First-principles data

r²SCAN+rVV10//rev-vdW-DF2 gives the reaction TiI4* → TiI3* + I* on Al-terminated Al3Ti(110) (remark: the same calculation in rev-vdW-DF2 missed its lab check; may include the slab's own magnetism) an activation barrier from the adsorbed reactant of 0.04 eV and an energy of the transition state relative to the gas-phase reactant of -2.63 eV.
RPBE on r²SCAN+rVV10 geometries gives a wurtzite-type AlN(0001) capacitor with Ti-terminated TiN(111) electrodes at zero bias (MFM stack with abrupt interfaces, single-domain FE of 12 cation layers, rock-salt-phase TiN strained to the FE lattice) (remark: the same calculation in r2SCAN+rVV10 missed its lab check; sensitive to spin; includes any change in the interface's bonding) a change in the electron barrier on polarization switching (pointing away from the electrode minus toward it) of -0.33 eV.
HSE predicts that a Zr interstitial in diamond cubic Si (Fd-3m) (charge 0, spin 1, about C3v symmetry, nucleus: Zr with 10 Si at 2.48 to 2.83 Å, part of the defect and with the most spin) (remark: hardly checked against measurements for such a metal; the ground state is unsure; not fully relaxed; much of the isotropic part may be the PAW potential's error; the isotropic part is numerically unsure by about 3 MHz; the orbital term is left out, and may be large; the isotropic part lacks core polarization) has a principal ⁹¹Zr hyperfine value (smallest in size) of 20.5 MHz, a principal ⁹¹Zr hyperfine value (middle in size) of 20.5 MHz and a principal ⁹¹Zr hyperfine value (largest in size) of 29.3 MHz.
optB88-vdW//rev-vdW-DF2 gives the reaction HiPr-amd* → iPr-amd* + H* on Si-terminated CoSi2(111) (HiPr-amd: N,N'-diisopropylacetamidine, iPr-amd: N,N'-diisopropylacetamidinate) (remark: the same calculation in rev-vdW-DF2 missed its lab check; the barrier may be too low, as DFT didn't follow the whole path) an activation barrier from the adsorbed reactant of 0.90 eV and an energy of the transition state relative to the gas-phase reactant of -0.77 eV.
ωB97M-V/SMD//B3LYP-D4 predicts that the second intermediate in the aqueous cleavage of the Si-N bond of Si(NH2)2F-NHSiH3 (a cluster model of silicon nitride) by water (helped by H3PO4) (3 further explicit waters, etchant at 1 mol/L, associative path; at this point: adduct) has a Si-N Wiberg bond order (bond to the leaving group) of 0.82, an intrinsic atomic orbital charge on the central Si of 1.85 e, an intrinsic atomic orbital charge on the leaving N of -1.19 e and a Si-O Wiberg bond order (new bond) of 0.66.
non-spin-polarized r²SCAN+rVV10//rev-vdW-DF2 predicts that the reaction SiF3CH3* → SiF2CH3* + F* on CsCl-type RuSi(110) (remark: the same calculation in rev-vdW-DF2 missed its lab check; these minima needn't be the lowest) has a forward barrier from the local minimum just before the transition state of 1.178 eV and a reverse barrier from the local minimum just after the transition state of 0.236 eV.
r²SCAN on HSE06 geometries predicts that a Co-for-Zn substitution in wurtzite ZnO (P63mc) (defect charge +1, total spin 2, approximate point group Cs) has a net spin on all the Co atoms of 3.00 electrons, a net spin on all the O atoms of 0.91 electrons and a net spin on all the Zn atoms of 0.09 electrons.
LAK on r²SCAN geometries gives an H atom (of a hydroxyl; nearest O at 0.991 and 1.79 Å; its O has Zn at 2.01 Å (which has 4 O), Zn at 2.08 Å (5 O), In at 2.25 Å (5 O)) at interstitial H (charge +1; as a hydroxyl; nearest metals Zn at 2.4 Å, In at 2.8 Å, Zn at 2.8 Å, Zn at 2.8 Å and In at 2.9 Å) in amorphous In-Zn-O with In:Zn = 1:5 (remark: such values missed their lab check, which had only other elements; a learned potential made the glass; includes a lasting rearrangement of the glass) a quadrupole coupling C_Q of ²H of 0.217 MHz and a field-gradient asymmetry η of 0.02.